Computed values

When a nearest-neighbor Be<sub>Al</sub>–Zr<sub>Al</sub> pair in wurtzite AlN (charge +1, spin 1/2, about C1 symmetry, nucleus: Be with 3 N at 1.68 to 1.72 Å, part of the defect, 2.61 Å from the atom with the most spin) is calculated with HSE06 hybrid DFT, the ⁹Be hyperfine eigenvalue with the smallest magnitude is -0.03 MHz, the intermediate-magnitude principal ⁹Be hyperfine value is 1.65 MHz and the ⁹Be hyperfine tensor principal value of greatest absolute size is 1.71 MHz.
When a nearest-neighbor S<sub>C</sub>–v<sub>C</sub> pair in cubic diamond (C) (net spin 0 μB at charge 0 and 1 μB at charge -1) is calculated with HSE06 hybrid DFT (remark: such barriers missed their lab check, and real ones can be far lower), the Marcus activation energy for electron capture by the defect in charge state 0 is 2.44 eV.
We ran HSE06 on r2SCAN geometries on a Zn atom (bonded to 4 O; 3.25 Å from the defect) at an O vacancy (charge 0; the missing O was bonded to 2 In and 1 Zn; nearest metals In at 1.6 Å, Zn at 1.6 Å, In at 2.1 Å, Zn at 2.9 Å and Zn at 3.2 Å) in amorphous indium zinc oxide with an atomic In:Zn ratio of 1:2 (remark: such values missed their lab check; a learned potential made the glass) and found that its QCC C_Q for Zn-67 is -21.8 MHz.
We ran RPBE on rescaled rev-vdW-DF2 geometries on an atomic O overlayer on RuAl(100) with Al termination (5.6 O atoms/nm²) (remark: the same calculation in rev-vdW-DF2 missed its lab check on pure metals) and found that its average adsorption energy per O atom relative to H<sub>2</sub>O(g) − H<sub>2</sub>(g), negative if exothermic is -0.75 eV.
We ran optB88-vdW//rev-vdW-DF2 on breakdown of COH already adsorbed on Hf/N-terminated HfN(100) into OH* and adsorbed C (remark: not checked against measurements) and found that its energy of reaction with all species adsorbed separately is -1.87 eV.
When NH<sub>3</sub> adsorbed on Mo(110) already carrying 3.6 PF<sub>3</sub> adsorbates per square nanometre (1.12 nm² cell) is calculated with rev-vdW-DF2 (remark: this method missed its lab check on clean surfaces), the adsorption energy ΔE<sub>ads</sub> (exothermic negative) is -1.46 eV and the coverage-induced change in adsorption energy from the clean surface (positive if weaker) is -0.35 eV.
We ran r2SCAN ΔSCF on r2SCAN+rVV10 geometries on a surface Hf atom (bonded to 6 O; 1.7 Å below the adsorbate-free surface's top heavy atom) beside intact adsorbed Cl2 on amine-functionalized monoclinic HfO<sub>2</sub>(001) bearing 3.8 bridging NH<sub>2</sub> and 3.8 bridging OH groups per square nanometer (coverage 0.95 per nm²) (remark: its lab check passed, but had no case like this; the surface is metastable, as it has a lower form; at best metastable, as a reacted form is lower; a bond of the surface opens; less sure for a transition metal in a compound) and found that its Hf 4f7/2 CLS relative to the substrate component is 0.08 eV, its Hf 4f7/2 CLS in the initial-state approximation, relative to the substrate peak is -0.05 eV and its Hf 4f7/2 final-state shift vs. the substrate line is 0.13 eV.
We ran rev-vdW-DF2 on IrF<sub>6</sub>(ads) on O-precovered Ir(111) with an O areal density of 7.8 × 10^14 cm⁻² (1.03 nm² cell) (remark: this method missed its lab check on clean surfaces) and found that its adsorption energy ΔE<sub>ads</sub> (exothermic negative) is -1.55 eV and its coverage-induced change in adsorption energy from the clean surface (positive if weaker) is 0.79 eV.
When N on Si's site at the intrinsic stacking fault on (111) in Si in Fd-3m (charge 0, with its carrier, as in a heavily doped crystal) is calculated with r2SCAN meta-GGA (remark: not checked against measurements), the segregation energy at the site closest to the fault plane (negative = bound) is -0.059 eV.
When a dangling bond of N3≡Ga• type near the GaN(0001)/HfO<sub>2</sub> interface (0.7 Å into the GaN from interface 1, the Ga face, (0001), of GaN against HfO2, total charge 0, reaction: Ga• + NH3 → Ga-NH2 + H) is calculated with LC-ωPBE (remark: one path at one site in one model; the released atom ends up bonded, not free; the path may cross electronic states; an end point may not be fully relaxed; may include a change elsewhere in the stack; more than one step, with one saddle converged; not checked against measurements), the relative energy of the transition state (zero: separated neutral dangling bond and NH<sub>3</sub> gas molecule) is 0.95 eV.
When an O atom (bonded to 4 In; 3.77 Å from the defect) at interstitial H (charge -1; as H on metal; nearest metals In at 1.8 Å, In at 2.2 Å, Ga at 3.0 Å, Zn at 3.6 Å and In at 3.7 Å) in amorphous In-Ga-Zn oxide (In:Ga:Zn = 3:2:1) is calculated with r2SCAN meta-GGA (remark: such values missed their lab check; a learned potential made the glass; usually not the lowest form at this charge; includes a lasting rearrangement of the glass), the ¹⁷O quadrupolar coupling constant C_Q is -2.01 MHz and the η (EFG) is 0.62.
When Zn substituting for Hf near the a-HfO<sub>2</sub>/a-InGa<sub>3</sub>Zn<sub>2</sub>O<sub>8</sub> interface (1.0 Å into the amorphous HfO2 from interface 1, at a site bonded to 5 O) is calculated with HSE06 hybrid DFT (remark: one site in one model; involves a charge at which the stack's own anions bond to each other; not converged with the cell's size; this method missed its lab check), the U_eff = E(q+1) + E(q−1) − 2E(q) at q = -1 is -1.13 eV.